Relaxed structures from a DFT study of interstitial Na at the threading edge (a-type) dislocation in GaN (P63mc)

They can include metastable forms and reference structures, such as a clean host or a free molecule. Learned potentials proposed many of the starting structures, and made any amorphous part.

The defect in the dipole's cell (Ga340N340Na, charge -1), relaxed in r2SCAN:
681
Lattice="27.1054 0 -0.0001 1.511 27.6512 -0.0001 0 0 10.3674" pbc="T T T"
Ga 16.185 1.615 0
Ga 19.521 1.552 -0.001
Ga 22.864 1.606 0
Ga 12.817 1.773 0.002
Ga 26.251 1.76 0.002
Ga 2.558 1.944 0.003
Ga 9.424 1.954 0.003
Ga 5.995 2.131 0
Ga 17.883 4.291 0
Ga 21.162 4.28 -0.001
Ga 4.122 4.74 0.004
Ga 7.866 4.757 0.005
Ga 19.523 7.014 0
Ga 22.718 7.037 -0.001
Ga 16.336 7.075 0
Ga 1.946 7.352 -0.001
Ga 10.043 7.401 0
Ga 17.976 9.809 0.002
Ga 21.074 9.777 0.001
Ga 14.909 9.938 0.003
Ga 24.163 9.853 0.002
Ga 27.196 10.04 0.003
Ga 11.896 10.128 0.004
Ga 8.969 10.414 0
Ga 16.489 12.68 0.001
Ga 25.596 12.752 0
Ga 13.499 12.89 0.001
Ga 1.446 13.052 0
Ga 10.526 13.12 0.003
Ga 4.453 13.262 0.002
Ga 7.515 13.283 0.003
Ga 12.073 15.858 0.004
Ga 2.902 15.969 0.003
Ga 9.044 16.01 0.006
Ga 5.971 16.052 0.005
Ga 13.666 18.603 0.002
Ga 1.303 18.683 0.002
Ga 10.607 18.746 0.006
Ga 4.393 18.795 0.005
Ga 7.506 18.815 0.006
Ga 15.38 21.319 0.012
Ga 26.692 21.369 0.011
Ga 2.728 21.502 0.005
Ga 9.096 21.549 0.006
Ga 12.262 21.46 0.006
Ga 5.911 21.565 0.005
Ga 21.036 23.799 0.006
Ga 17.498 23.901 0
Ga 24.576 23.924 0.001
Ga 14.112 24.1 0.002
Ga 27.981 24.127 0.002
Ga 10.792 24.242 0.003
Ga 4.213 24.259 0.003
Ga 7.506 24.297 0.003
Ga 19.327 26.502 0
Ga 22.739 26.506 0
Ga 15.929 26.667 0.003
Ga 26.152 26.674 0.003
Ga 2.453 26.857 0.004
Ga 12.543 26.852 0.004
Ga 5.838 27.006 0.002
Ga 9.172 27.004 0.002
Na 21.025 21.184 0.123
N 17.977 9.813 1.947
N 21.077 9.778 1.945
N 24.17 9.856 1.945
N 27.212 10.049 1.946
N 11.877 10.141 1.949
N 3.037 10.373 1.927
N 8.943 10.416 1.929
N 5.989 10.648 1.905
N 19.525 12.558 1.934
N 22.574 12.579 1.933
N 16.499 12.696 1.943
N 25.586 12.768 1.94
N 13.506 12.91 1.947
N 1.439 13.062 1.939
N 10.531 13.132 1.942
N 4.44 13.29 1.933
N 7.527 13.311 1.935
N 21.037 15.287 1.903
N 18.039 15.417 1.931
N 24.03 15.461 1.93
N 15.075 15.678 1.942
N 26.981 15.777 1.938
N 12.081 15.876 1.946
N 2.892 15.987 1.942
N 9.056 16.029 1.945
N 5.972 16.066 1.944
N 19.569 18.091 1.903
N 22.49 18.11 1.901
N 16.675 18.434 1.927
N 25.381 18.494 1.924
N 13.667 18.621 1.946
N 1.302 18.696 1.944
N 4.392 18.803 1.949
N 18.525 21.145 1.931
N 23.527 21.169 1.931
N 19.521 1.527 1.965
N 16.191 1.586 1.967
N 22.859 1.574 1.966
N 26.254 1.731 1.967
N 12.815 1.75 1.967
N 2.563 1.919 1.97
N 9.419 1.933 1.97
N 5.995 2.096 1.977
N 17.882 4.276 1.962
N 21.164 4.262 1.961
N 24.472 4.335 1.963
N 14.587 4.37 1.964
N 0.731 4.498 1.966
N 11.242 4.537 1.967
N 4.169 4.711 1.975
N 7.818 4.73 1.976
N 19.524 7.007 1.955
N 22.732 7.029 1.955
N 16.324 7.071 1.957
N 25.954 7.143 1.957
N 13.121 7.209 1.959
N 2.093 7.359 1.956
N 9.893 7.412 1.957
N 5.212 7.796 1.956
N 6.78 7.806 1.956
N 14.905 9.949 1.95
N 7.51 18.823 1.951
N 10.613 18.759 1.95
N 15.435 21.31 1.965
N 26.636 21.354 1.963
N 2.711 21.494 1.958
N 9.103 21.546 1.958
N 12.282 21.458 1.958
N 5.908 21.56 1.958
N 21.032 23.626 1.964
N 17.482 23.89 1.967
N 24.589 23.906 1.966
N 14.111 24.075 1.963
N 27.981 24.096 1.963
N 4.211 24.237 1.963
N 10.795 24.224 1.964
N 7.507 24.281 1.964
N 19.347 26.454 1.97
N 22.718 26.455 1.97
N 15.93 26.642 1.968
N 26.151 26.642 1.967
N 2.453 26.826 1.967
N 12.545 26.825 1.967
N 5.835 26.98 1.969
N 9.176 26.98 1.97
Ga 19.89 19.915 2.458
Ga 22.168 19.933 2.458
Ga 17.85 0.667 2.593
Ga 21.194 0.666 2.593
Ga 14.469 0.827 2.595
Ga 24.589 0.826 2.595
Ga 0.892 1.008 2.597
Ga 11.081 1.01 2.597
Ga 4.31 1.18 2.595
Ga 7.679 1.181 2.595
Ga 16.218 3.435 2.594
Ga 19.521 3.376 2.593
Ga 22.83 3.421 2.594
Ga 12.882 3.59 2.595
Ga 26.185 3.568 2.595
Ga 2.483 3.757 2.6
Ga 9.498 3.774 2.6
Ga 5.995 3.973 2.601
Ga 17.91 6.121 2.594
Ga 21.135 6.106 2.594
Ga 14.688 6.215 2.594
Ga 24.372 6.177 2.594
Ga 0.527 6.334 2.594
Ga 11.45 6.378 2.595
Ga 3.818 6.534 2.596
Ga 8.176 6.556 2.597
Ga 19.52 8.849 2.595
Ga 16.403 8.915 2.597
Ga 22.649 8.87 2.595
Ga 25.755 8.981 2.598
Ga 13.324 9.055 2.599
Ga 1.7 9.186 2.6
Ga 10.292 9.245 2.601
Ga 4.611 9.553 2.594
Ga 7.378 9.569 2.594
Ga 17.981 11.649 2.594
Ga 21.057 11.612 2.591
Ga 24.13 11.692 2.593
Ga 14.944 11.795 2.597
Ga 27.153 11.894 2.595
Ga 11.946 11.995 2.596
Ga 3.008 12.196 2.595
Ga 8.973 12.238 2.597
Ga 5.988 12.405 2.596
Ga 19.514 14.382 2.583
Ga 22.573 14.403 2.583
Ga 16.496 14.535 2.592
Ga 25.586 14.604 2.591
Ga 13.522 14.762 2.593
Ga 1.44 14.896 2.593
Ga 10.527 14.965 2.596
Ga 4.448 15.095 2.598
Ga 7.507 15.116 2.599
Ga 21.037 17.087 2.556
Ga 18.05 17.246 2.574
Ga 24.021 17.289 2.573
Ga 15.121 17.528 2.587
Ga 26.946 17.617 2.586
Ga 12.106 17.714 2.595
Ga 2.87 17.81 2.596
Ga 5.955 17.887 2.598
Ga 9.048 17.852 2.598
Ga 16.93 20.251 2.598
Ga 25.133 20.304 2.597
Ga 1.156 20.517 2.598
Ga 13.819 20.451 2.598
Ga 4.325 20.629 2.597
Ga 10.672 20.588 2.597
Ga 7.503 20.651 2.597
Ga 19.113 22.894 2.584
Ga 22.951 22.915 2.583
Ga 15.734 23.122 2.589
Ga 26.345 23.161 2.59
Ga 2.579 23.319 2.592
Ga 12.416 23.285 2.592
Ga 5.87 23.391 2.594
Ga 9.138 23.379 2.594
Ga 21.032 25.531 2.596
Ga 17.588 25.715 2.594
Ga 24.484 25.728 2.595
Ga 14.195 25.903 2.595
Ga 27.897 25.92 2.596
Ga 4.174 26.073 2.595
Ga 7.506 26.121 2.594
Ga 10.831 26.061 2.594
N 17.913 6.124 4.548
N 21.128 6.111 4.547
N 14.711 6.215 4.547
N 24.348 6.181 4.546
N 0.447 6.325 4.544
N 11.534 6.364 4.545
N 3.561 6.492 4.525
N 8.438 6.512 4.526
N 19.517 8.841 4.54
N 16.404 8.903 4.54
N 22.643 8.861 4.539
N 13.341 9.038 4.541
N 25.741 8.968 4.538
N 1.663 9.165 4.535
N 10.333 9.221 4.537
N 4.54 9.537 4.506
N 7.454 9.553 4.507
N 17.969 11.629 4.533
N 21.057 11.594 4.531
N 24.14 11.672 4.531
N 14.937 11.777 4.538
N 27.16 11.878 4.535
N 11.941 11.973 4.539
N 3.005 12.189 4.526
N 8.978 12.23 4.529
N 5.99 12.368 4.516
N 19.501 14.349 4.516
N 22.588 14.371 4.516
N 16.489 14.522 4.53
N 25.595 14.593 4.528
N 13.511 14.74 4.538
N 1.45 14.884 4.532
N 10.519 14.952 4.537
N 4.456 15.078 4.531
N 7.5 15.098 4.533
N 21.039 17.012 4.473
N 18.075 17.243 4.504
N 24 17.288 4.502
N 15.135 17.512 4.534
N 26.934 17.606 4.531
N 12.109 17.703 4.542
N 2.866 17.801 4.538
N 9.045 17.843 4.542
N 5.952 17.88 4.541
N 20.241 19.861 4.49
N 21.819 19.873 4.49
N 17.101 20.244 4.546
N 24.966 20.3 4.544
N 4.308 20.632 4.549
N 7.502 20.653 4.549
N 17.845 0.693 4.559
N 21.197 0.694 4.559
N 14.469 0.851 4.559
N 24.588 0.854 4.558
N 0.89 1.037 4.56
N 11.083 1.034 4.561
N 4.314 1.213 4.565
N 7.674 1.212 4.565
N 19.52 3.392 4.554
N 22.829 3.44 4.554
N 16.218 3.451 4.555
N 12.889 3.604 4.556
N 26.177 3.587 4.556
N 2.47 3.771 4.564
N 9.512 3.784 4.564
N 5.996 4.033 4.577
N 13.876 20.447 4.552
N 28.206 20.518 4.55
N 10.688 20.587 4.551
N 19.199 22.934 4.553
N 22.868 22.956 4.552
N 15.767 23.134 4.556
N 26.314 23.177 4.555
N 2.568 23.336 4.555
N 12.426 23.298 4.556
N 5.867 23.405 4.554
N 9.14 23.391 4.555
N 21.032 25.571 4.569
N 17.597 25.737 4.562
N 24.475 25.754 4.561
N 14.199 25.924 4.56
N 27.892 25.946 4.559
N 4.175 26.099 4.56
N 7.505 26.142 4.559
N 10.828 26.085 4.56
Ga 4.885 7.715 5.09
Ga 7.111 7.73 5.091
Ga 19.521 1.547 5.183
Ga 16.189 1.609 5.184
Ga 22.861 1.6 5.184
Ga 12.819 1.77 5.186
Ga 26.248 1.756 5.186
Ga 2.556 1.941 5.186
Ga 9.426 1.951 5.186
Ga 5.995 2.128 5.184
Ga 17.883 4.29 5.183
Ga 21.162 4.278 5.183
Ga 14.594 4.384 5.182
Ga 24.464 4.354 5.182
Ga 0.709 4.511 5.181
Ga 11.264 4.546 5.181
Ga 4.121 4.739 5.188
Ga 7.867 4.756 5.188
Ga 19.523 7.014 5.184
Ga 22.718 7.037 5.183
Ga 16.336 7.075 5.183
Ga 25.909 7.148 5.182
Ga 13.169 7.209 5.182
Ga 1.945 7.353 5.183
Ga 10.044 7.401 5.184
Ga 17.975 9.81 5.186
Ga 21.074 9.777 5.185
Ga 14.912 9.943 5.186
Ga 24.164 9.854 5.186
Ga 27.193 10.046 5.187
Ga 11.897 10.13 5.188
Ga 3.012 10.375 5.183
Ga 8.969 10.415 5.184
Ga 5.99 10.574 5.172
Ga 19.52 12.551 5.184
Ga 22.579 12.573 5.184
Ga 16.497 12.694 5.185
Ga 25.588 12.767 5.184
Ga 13.502 12.895 5.186
Ga 1.443 13.057 5.185
Ga 10.527 13.122 5.187
Ga 4.452 13.264 5.186
Ga 7.515 13.284 5.187
Ga 21.038 15.268 5.181
Ga 18.053 15.427 5.179
Ga 24.018 15.473 5.178
Ga 15.078 15.663 5.184
Ga 26.981 15.767 5.183
Ga 12.079 15.86 5.189
Ga 2.897 15.971 5.188
Ga 9.046 16.012 5.19
Ga 5.97 16.053 5.189
Ga 19.65 18.096 5.165
Ga 22.413 18.115 5.166
Ga 16.729 18.408 5.19
Ga 25.331 18.471 5.189
Ga 13.694 18.601 5.19
Ga 1.277 18.68 5.189
Ga 10.619 18.745 5.191
Ga 4.382 18.794 5.19
Ga 7.506 18.815 5.191
Ga 18.845 21.094 5.187
Ga 23.215 21.118 5.185
Ga 15.554 21.285 5.18
Ga 26.521 21.334 5.179
Ga 2.67 21.492 5.186
Ga 9.111 21.545 5.188
Ga 12.323 21.45 5.187
Ga 5.897 21.561 5.188
Ga 21.032 23.679 5.191
Ga 17.519 23.884 5.192
Ga 24.553 23.904 5.192
Ga 14.134 24.078 5.187
Ga 27.959 24.104 5.187
Ga 4.203 24.25 5.187
Ga 10.802 24.233 5.187
Ga 7.506 24.291 5.187
Ga 19.341 26.483 5.182
Ga 22.724 26.486 5.182
Ga 15.937 26.659 5.188
Ga 26.144 26.664 5.188
Ga 2.447 26.848 5.187
Ga 12.549 26.843 5.187
Ga 5.836 27.001 5.186
Ga 9.174 26.999 5.186
N 19.521 1.528 7.149
N 22.859 1.575 7.15
N 17.882 4.276 7.145
N 21.164 4.263 7.145
N 24.472 4.336 7.146
N 14.587 4.371 7.147
N 0.731 4.498 7.15
N 19.524 7.008 7.139
N 22.733 7.03 7.139
N 16.324 7.072 7.14
N 25.954 7.144 7.14
N 13.121 7.21 7.142
N 2.093 7.359 7.139
N 9.893 7.412 7.141
N 5.212 7.796 7.139
N 6.78 7.806 7.14
N 17.977 9.814 7.131
N 21.077 9.779 7.129
N 14.905 9.95 7.133
N 24.17 9.857 7.129
N 27.212 10.05 7.128
N 11.877 10.141 7.132
N 3.037 10.373 7.111
N 8.943 10.416 7.112
N 5.989 10.648 7.089
N 19.525 12.56 7.119
N 22.574 12.582 7.118
N 16.5 12.699 7.124
N 25.585 12.77 7.121
N 13.506 12.91 7.13
N 1.439 13.063 7.123
N 10.531 13.132 7.126
N 4.44 13.29 7.117
N 7.527 13.311 7.118
N 21.037 15.295 7.101
N 18.041 15.425 7.108
N 24.028 15.469 7.106
N 15.075 15.679 7.127
N 26.981 15.778 7.123
N 12.082 15.876 7.13
N 2.891 15.987 7.125
N 9.056 16.029 7.128
N 5.972 16.066 7.128
N 19.572 18.105 7.06
N 22.488 18.124 7.06
N 16.679 18.432 7.122
N 25.377 18.492 7.12
N 13.67 18.62 7.13
N 1.299 18.695 7.128
N 4.391 18.802 7.132
N 7.51 18.822 7.134
N 10.614 18.758 7.133
N 18.565 21.145 7.091
N 23.488 21.169 7.088
N 15.448 21.309 7.118
N 26.622 21.353 7.117
N 2.706 21.494 7.134
N 9.104 21.546 7.138
N 12.287 21.457 7.134
N 5.907 21.56 7.138
N 14.114 24.072 7.147
N 27.979 24.093 7.146
N 4.211 24.236 7.146
N 10.796 24.223 7.147
N 7.507 24.281 7.147
N 2.452 26.825 7.149
N 12.545 26.824 7.15
N 16.191 1.587 7.15
N 12.816 1.75 7.151
N 26.253 1.731 7.15
N 2.563 1.918 7.153
N 9.419 1.932 7.154
N 5.995 2.096 7.16
N 11.242 4.537 7.151
N 4.169 4.711 7.159
N 7.818 4.73 7.16
N 21.031 23.631 7.174
N 17.489 23.883 7.155
N 24.582 23.9 7.155
N 19.345 26.458 7.153
N 22.72 26.459 7.152
N 15.931 26.641 7.151
N 26.15 26.642 7.151
N 5.835 26.98 7.152
N 9.176 26.979 7.153
Ga 21.036 17.111 7.746
Ga 17.849 0.668 7.774
Ga 21.195 0.667 7.773
Ga 14.469 0.827 7.778
Ga 24.589 0.825 7.778
Ga 0.892 1.008 7.78
Ga 11.081 1.01 7.78
Ga 4.31 1.18 7.778
Ga 7.679 1.181 7.777
Ga 16.218 3.436 7.777
Ga 19.521 3.377 7.777
Ga 22.831 3.422 7.777
Ga 12.882 3.59 7.779
Ga 26.185 3.568 7.778
Ga 2.483 3.757 7.783
Ga 9.498 3.774 7.783
Ga 5.995 3.974 7.784
Ga 17.91 6.121 7.778
Ga 21.135 6.107 7.777
Ga 14.687 6.216 7.778
Ga 24.372 6.178 7.777
Ga 0.527 6.334 7.777
Ga 11.45 6.378 7.778
Ga 3.817 6.534 7.779
Ga 8.176 6.556 7.781
Ga 19.52 8.85 7.779
Ga 16.403 8.916 7.781
Ga 22.649 8.871 7.779
Ga 25.755 8.982 7.781
Ga 13.325 9.055 7.782
Ga 1.7 9.186 7.783
Ga 10.292 9.245 7.784
Ga 4.611 9.553 7.778
Ga 7.378 9.569 7.778
Ga 21.057 11.614 7.775
Ga 17.981 11.651 7.778
Ga 24.13 11.694 7.777
Ga 14.945 11.796 7.779
Ga 27.152 11.895 7.777
Ga 11.946 11.995 7.78
Ga 3.008 12.196 7.779
Ga 8.973 12.238 7.78
Ga 5.988 12.405 7.78
Ga 19.511 14.386 7.77
Ga 22.576 14.408 7.769
Ga 16.499 14.538 7.774
Ga 25.582 14.608 7.773
Ga 13.522 14.762 7.778
Ga 1.44 14.896 7.778
Ga 10.528 14.965 7.78
Ga 4.448 15.095 7.781
Ga 7.507 15.116 7.782
Ga 18.066 17.255 7.775
Ga 24.005 17.298 7.775
Ga 15.122 17.528 7.778
Ga 26.945 17.617 7.778
Ga 12.107 17.715 7.78
Ga 2.869 17.811 7.78
Ga 5.955 17.887 7.781
Ga 9.048 17.853 7.781
Ga 19.887 19.919 7.794
Ga 22.172 19.938 7.792
Ga 16.944 20.26 7.76
Ga 25.119 20.313 7.76
Ga 1.148 20.521 7.768
Ga 13.826 20.455 7.768
Ga 4.323 20.63 7.775
Ga 10.674 20.589 7.775
Ga 7.503 20.651 7.777
Ga 19.131 22.878 7.788
Ga 22.933 22.899 7.786
Ga 15.736 23.116 7.771
Ga 26.344 23.155 7.771
Ga 2.578 23.318 7.774
Ga 12.417 23.284 7.774
Ga 5.87 23.391 7.776
Ga 9.138 23.378 7.776
Ga 21.032 25.534 7.752
Ga 17.59 25.711 7.774
Ga 24.482 25.725 7.774
Ga 14.196 25.902 7.776
Ga 27.896 25.919 7.776
Ga 4.174 26.072 7.777
Ga 7.506 26.121 7.777
Ga 10.831 26.061 7.777
N 19.532 19.788 9.641
N 22.536 19.812 9.638
N 17.842 0.703 9.742
N 21.2 0.704 9.742
N 14.467 0.858 9.742
N 24.59 0.861 9.741
N 0.893 1.043 9.743
N 11.08 1.04 9.744
N 4.315 1.217 9.748
N 7.673 1.216 9.748
N 19.52 3.395 9.738
N 22.83 3.444 9.738
N 16.217 3.455 9.738
N 12.888 3.607 9.74
N 26.178 3.59 9.739
N 2.471 3.773 9.747
N 9.511 3.787 9.748
N 17.913 6.124 9.731
N 21.128 6.111 9.731
N 14.711 6.215 9.731
N 24.348 6.182 9.73
N 0.447 6.325 9.727
N 11.534 6.364 9.728
N 3.562 6.492 9.708
N 8.438 6.512 9.709
N 19.517 8.84 9.723
N 16.404 8.902 9.724
N 22.643 8.861 9.722
N 13.339 9.035 9.724
N 25.741 8.967 9.721
N 1.665 9.162 9.718
N 10.332 9.22 9.721
N 4.54 9.535 9.69
N 7.453 9.552 9.69
N 17.97 11.628 9.717
N 21.057 11.592 9.714
N 24.139 11.671 9.715
N 14.93 11.767 9.72
N 27.167 11.867 9.717
N 11.938 11.97 9.723
N 3.009 12.185 9.71
N 8.977 12.229 9.712
N 5.991 12.366 9.7
N 19.501 14.352 9.702
N 22.587 14.373 9.701
N 16.468 14.495 9.711
N 25.616 14.566 9.71
N 13.501 14.733 9.721
N 1.46 14.877 9.715
N 10.515 14.949 9.72
N 4.461 15.074 9.715
N 7.5 15.096 9.716
N 21.038 17.061 9.668
N 18.01 17.178 9.697
N 24.062 17.222 9.696
N 15.093 17.497 9.719
N 26.974 17.592 9.716
N 12.088 17.697 9.725
N 2.886 17.796 9.721
N 9.038 17.84 9.725
N 5.958 17.877 9.723
N 16.778 20.256 9.703
N 25.287 20.316 9.701
N 1.207 20.522 9.723
N 13.766 20.45 9.725
N 4.341 20.632 9.728
N 10.652 20.587 9.729
N 7.501 20.652 9.73
N 15.728 23.152 9.743
N 26.353 23.197 9.742
N 2.585 23.345 9.739
N 12.409 23.306 9.74
N 5.871 23.409 9.738
N 9.135 23.395 9.738
N 21.033 25.62 9.734
N 17.588 25.751 9.743
N 24.485 25.769 9.742
N 14.19 25.939 9.741
N 27.901 25.963 9.74
N 4.18 26.107 9.742
N 7.505 26.146 9.742
N 10.824 26.092 9.743
N 5.996 4.035 9.76
N 19.15 22.917 9.762
N 22.918 22.943 9.76
Ga 4.885 7.714 10.274
Ga 7.111 7.729 10.275
Ga 21.038 15.296 10.346
Ga 19.579 18.1 10.339
Ga 22.481 18.124 10.337
Ga 16.688 18.404 10.346
Ga 25.369 18.468 10.344
Ga 18.427 21.054 10.342
Ga 23.629 21.088 10.341
Ga 14.593 4.386 10.366
Ga 24.465 4.356 10.366
Ga 0.71 4.513 10.364
Ga 11.263 4.547 10.364
Ga 25.909 7.147 10.366
Ga 13.167 7.208 10.366
Ga 3.013 10.373 10.366
Ga 5.99 10.572 10.356
Ga 19.522 12.553 10.366
Ga 22.577 12.575 10.366
Ga 18.029 15.397 10.364
Ga 24.042 15.442 10.364
Ga 15.068 15.654 10.364
Ga 26.99 15.759 10.363
